Simulation summary

| Formula | Case | Functional | Remark | Result |
|---|---|---|---|---|
| clean (110) surface of tungsten | Cl atom (bonded to 3 W of the surface) of reacted AlMe2Cl (split into C2H6Al (on W) and Cl (on W)), adsorbed at a surface density of 0.88 × 10¹⁴ per cm² | r2SCAN ΔSCF on r2SCAN+rVV10 geometries | not checked against measurements; other products may be lower | core-level Cl 2p3/2 binding-energy shift (relative to Cl bonded to Al in gaseous AlMe2Cl, after adding the adsorbate-free surface's work function) -0.78 eV; initial-state part of the Cl 2p3/2 shift (relative to Cl bonded to Al in gaseous AlMe2Cl, after adding the adsorbate-free surface's work function) 2.64 eV; final-state (screening) part of the Cl 2p3/2 shift (relative to Cl bonded to Al in gaseous AlMe2Cl, after adding the adsorbate-free surface's work function) -3.42 eV |
| bare RuAl(110) surface | Cl atom (bonded to H, and to Ru of the surface) of intact adsorbed HCl, adsorbed at a surface density of 1.00 × 10¹⁴ per cm² | r2SCAN ΔSCF on r2SCAN+rVV10 geometries | not checked against measurements; at best metastable, as a reacted form is lower | core-level Cl 2p3/2 binding-energy shift (relative to Cl bonded to H in gaseous HCl, after adding the adsorbate-free surface's work function) -1.93 eV; initial-state part of the Cl 2p3/2 shift (relative to Cl bonded to H in gaseous HCl, after adding the adsorbate-free surface's work function) 1.58 eV; final-state (screening) part of the Cl 2p3/2 shift (relative to Cl bonded to H in gaseous HCl, after adding the adsorbate-free surface's work function) -3.51 eV |
| Ru(0001) with one hcp-bound O atom per four top-layer Ru atoms (2×2 periodicity) | Cl atom (bonded to 3 Ru of the surface; one of 2 alike) of reacted Cl2 (split into 2 × Cl (on Ru)), adsorbed at a surface density of 0.99 × 10¹⁴ per cm² | PBEsol ΔSCF on r2SCAN+rVV10 geometries | not checked against measurements; other products may be lower | core-level Cl 2p3/2 binding-energy shift (relative to Cl bonded to Cl in gaseous Cl2, after adding the adsorbate-free surface's work function) -3.95 eV |
| (0001) surface of AlN with three fluorine atoms for every four outermost aluminum atoms | Cl atom (bonded to Al of the surface) of reacted AlCl3 (split into AlCl2 (on Al and F) and Cl (on Al)), adsorbed at a surface density of 1.00 × 10¹⁴ per cm² | PBEsol ΔSCF on r2SCAN+rVV10 geometries | not checked against measurements; the slab has an unscreened polarization field; other products may be lower | core-level Cl 2p3/2 binding-energy shift (relative to Cl bonded to Al in gaseous AlCl3) -1.86 eV |
| clean (111) surface of iridium | Cl atom (bonded to 3 Ir of the surface) of the adsorbed product of the step HfCl4 → HfCl3* + Cl*, adsorbed at a surface density of 0.98 × 10¹⁴ per cm² | PBEsol ΔSCF on r2SCAN+rVV10 geometries | not checked against measurements; the product may have lower forms | core-level Cl 2p3/2 binding-energy shift (relative to Cl bonded to Hf in gaseous HfCl4, after adding the adsorbate-free surface's work function) -1.61 eV |
| bare Si(100) slab with p(2×2) dimer buckling | Cl atom (bonded to Si, and to Si of the surface) of intact adsorbed Si2Cl6, adsorbed at a surface density of 0.85 × 10¹⁴ per cm² | PBEsol ΔSCF on r2SCAN+rVV10 geometries | not checked against measurements; at best metastable, as a reacted form is lower | core-level Cl 2p3/2 binding-energy shift (relative to Cl bonded to Si in gaseous Si2Cl6) -1.50 eV |
| bare Rh(111) | Cl atom (in Cl5W; bonded to W, and to Rh of the surface; one of 3 alike) of reacted WCl6 (split into Cl5W (on Rh) and Cl (on Rh)), coverage 1.01 per nm² | r2SCAN ΔSCF on r2SCAN+rVV10 geometries | not checked against measurements; other products may be lower | core-level Cl 2p3/2 binding-energy shift (relative to Cl bonded to W in gaseous WCl6, after adding the adsorbate-free surface's work function) -2.01 eV; initial-state part of the Cl 2p3/2 shift (relative to Cl bonded to W in gaseous WCl6, after adding the adsorbate-free surface's work function) 0.29 eV; final-state (screening) part of the Cl 2p3/2 shift (relative to Cl bonded to W in gaseous WCl6, after adding the adsorbate-free surface's work function) -2.30 eV |
| α-cristobalite SiO2(101) slab with single (Q3) silanols at a coverage of 4.9 nm⁻² | Cl atom (bonded to Al; accepting an H bond from O; one of 2 alike) of intact adsorbed AlCl3, adsorbed at a surface density of 0.61 × 10¹⁴ per cm² | PBEsol ΔSCF on r2SCAN+rVV10 geometries | not checked against measurements | core-level Cl 2p3/2 binding-energy shift (relative to Cl bonded to Al in gaseous AlCl3) -1.42 eV |
| β-Si3N4(0001) with 6.0 NH2 and 6.0 NH per nm² | Cl atom (in Cl2Hf; bonded to Hf; one of 2 alike) of the adsorbed product of the step N-H* + N-HfCl3* → (N)2HfCl2* + HCl (earlier: HfCl4 binds at N-H and loses Cl as HCl), coverage 0.67 per nm² | HSE06 ΔSCF on r2SCAN+rVV10 geometries | not checked against measurements; the product may have lower forms | core-level Cl 2p3/2 binding-energy shift (relative to Cl bonded to Hf in gaseous HfCl4) -3.99 eV |
| clean C54-TiSi2(001) slab | Cl atom (in Cl4Ta; bonded to Ta, and to Ti of the surface; Cl-Ta 2.53 Å, Cl-surface Ti 2.90 Å) of reacted TaCl5 (split into Cl4Ta (on Si and Ti) and Cl (on Ti)), adsorbed at a surface density of 0.64 × 10¹⁴ per cm² | r2SCAN ΔSCF on r2SCAN+rVV10 geometries | not checked against measurements; the thin slab distorts; the surface is metastable, as it has a lower form; other products may be lower | core-level Cl 2p3/2 binding-energy shift (relative to Cl bonded to Ta in gaseous TaCl5, the mean over its unlike such atoms, after adding the adsorbate-free surface's work function) -3.38 eV; initial-state part of the Cl 2p3/2 shift (relative to Cl bonded to Ta in gaseous TaCl5, the mean over its unlike such atoms, after adding the adsorbate-free surface's work function) -1.17 eV; final-state (screening) part of the Cl 2p3/2 shift (relative to Cl bonded to Ta in gaseous TaCl5, the mean over its unlike such atoms, after adding the adsorbate-free surface's work function) -2.21 eV |
| amorphous Al2O3 with a surface fluorine density of 7.2 nm⁻² | Cl atom (bonded to Si) of intact adsorbed SiH2Cl2, adsorbed at a surface density of 0.90 × 10¹⁴ per cm² | HSE06 ΔSCF on r2SCAN+rVV10 geometries | not checked against measurements; one small patch, and a learned potential made the glass; the surface is metastable, as it has a lower form | core-level Cl 2p3/2 binding-energy shift (relative to Cl bonded to Si in gaseous SiH2Cl2) 0.14 eV |
| p(2×1)-O/Mo(110) (0.5 ML, threefold hollow) | Cl atom (in Cl3Hf; bonded to Hf) of the adsorbed product of the step HfCl4 → HfCl3* + Cl*, adsorbed at a surface density of 0.89 × 10¹⁴ per cm² | PBEsol ΔSCF on r2SCAN+rVV10 geometries | not checked against measurements; the product may have lower forms | core-level Cl 2p3/2 binding-energy shift (relative to Cl bonded to Hf in gaseous HfCl4, after adding the adsorbate-free surface's work function) -1.96 eV |
| hydroxylated monoclinic HfO2 (-111) facet with 2.3 terminal OH and 2.3 μ-OH groups per nm² | Cl atom (in Cl4Ta; bonded to Ta, and to Hf of the surface; Cl-Ta 2.49 Å, Cl-surface Hf 2.59 Å) of the adsorbed product of the step O-H* + TaCl5 → O-TaCl4* + HCl, adsorbed at a surface density of 0.76 × 10¹⁴ per cm² | PBEsol ΔSCF on r2SCAN+rVV10 geometries | not checked against measurements; the product may have lower forms | core-level Cl 2p3/2 binding-energy shift (relative to Cl bonded to Ta in gaseous TaCl5, the mean over its unlike such atoms) -1.85 eV |
| bare monoclinic ZrO2(-111) | Cl atom (in Cl4Si2; bonded to Si, and to Zr of the surface) of reacted Si2Cl6 (split into Cl4Si2 (on O and Zr) and 2 × Cl (on Zr)), coverage 0.75 per nm² | r2SCAN ΔSCF on r2SCAN+rVV10 geometries | not checked against measurements; other products may be lower | core-level Cl 2p3/2 binding-energy shift (relative to Cl bonded to Si in gaseous Si2Cl6) -0.86 eV; initial-state part of the Cl 2p3/2 shift (relative to Cl bonded to Si in gaseous Si2Cl6) 0.33 eV; final-state (screening) part of the Cl 2p3/2 shift (relative to Cl bonded to Si in gaseous Si2Cl6) -1.19 eV |
| bare Ge(100) slab with p(2×2) dimer buckling | Cl atom (bonded to Ge of the surface) of reacted SiCl4 (split into Cl3Si (on Ge) and Cl (on Ge)), adsorbed at a surface density of 0.78 × 10¹⁴ per cm² | PBEsol ΔSCF on r2SCAN+rVV10 geometries | not checked against measurements; other products may be lower | core-level Cl 2p3/2 binding-energy shift (relative to Cl bonded to Si in gaseous SiCl4) -3.64 eV |
| bare NiAl(110) surface | Cl atom (bonded to Zr, and to Al of the surface; one of 4 alike) of intact adsorbed ZrCl4, adsorbed at a surface density of 1.08 × 10¹⁴ per cm² | r2SCAN ΔSCF on r2SCAN+rVV10 geometries | not checked against measurements | core-level Cl 2p3/2 binding-energy shift (relative to Cl bonded to Zr in gaseous ZrCl4, after adding the adsorbate-free surface's work function) -2.43 eV; initial-state part of the Cl 2p3/2 shift (relative to Cl bonded to Zr in gaseous ZrCl4, after adding the adsorbate-free surface's work function) -0.08 eV; final-state (screening) part of the Cl 2p3/2 shift (relative to Cl bonded to Zr in gaseous ZrCl4, after adding the adsorbate-free surface's work function) -2.35 eV |
| clean (111) surface of copper | Cl atom (in Cl3MoO; bonded to Mo, and to 2 Cu of the surface) of reacted MoOCl4 (split into Cl3MoO (on Cu) and Cl (on Cu)), adsorbed at a surface density of 1.14 × 10¹⁴ per cm² | r2SCAN ΔSCF on r2SCAN+rVV10 geometries | not checked against measurements; other products may be lower | core-level Cl 2p3/2 binding-energy shift (relative to Cl bonded to Mo in gaseous MoOCl4, after adding the adsorbate-free surface's work function) -2.55 eV; initial-state part of the Cl 2p3/2 shift (relative to Cl bonded to Mo in gaseous MoOCl4, after adding the adsorbate-free surface's work function) -0.17 eV; final-state (screening) part of the Cl 2p3/2 shift (relative to Cl bonded to Mo in gaseous MoOCl4, after adding the adsorbate-free surface's work function) -2.38 eV |
| amorphous InGaZnO4 with 6.9 OH per nm² | Cl atom (bonded to Ga of the surface) of reacted SiHCl3 (split into Cl2HSi (on O) and Cl (on Ga)), coverage 0.86 per nm² | PBEsol ΔSCF on r2SCAN+rVV10 geometries | not checked against measurements; one small patch, and a learned potential made the glass; the surface is metastable, as it has a lower form; other products may be lower | core-level Cl 2p3/2 binding-energy shift (relative to Cl bonded to Si in gaseous SiHCl3) -3.11 eV |
| clean (111) surface of aluminum | Cl atom (in Cl2MoO; bonded to Mo, and to Al of the surface) of the adsorbed product of the step MoO2Cl2 → MoOCl2* + O*, adsorbed at a surface density of 0.91 × 10¹⁴ per cm² | PBEsol ΔSCF on r2SCAN+rVV10 geometries | not checked against measurements; the product may have lower forms | core-level Cl 2p3/2 binding-energy shift (relative to Cl bonded to Mo in gaseous MoO2Cl2, after adding the adsorbate-free surface's work function) -3.61 eV |